[r2SCAN] amorphous form of InGaZnO₄, In atom (bonded to 6 O; to 5 O without the defect; 3.92 Å from the defect) at an O vacancy (charge +2; the missing O was bonded to 2 Ga and 1 Zn; nearest metals Ga at 2.1 Å, Zn at 2.2 Å, Ga at 2.6 Å, Zn at 3.0 Å and In at 3.2 Å) (remark: not checked against measurements; a learned potential made the glass; without the cell's charged background, about 0.2 eV higher per unit of positive charge; with the core hole its sign may differ): In 1s XPS binding energy shift (initial-state approximation) referenced to the mean of all In sites in the defect-free film = 0.34 eV, In 1s binding energy shift in the initial-state approximation, relative to the same atom without the defect = 0.51 eV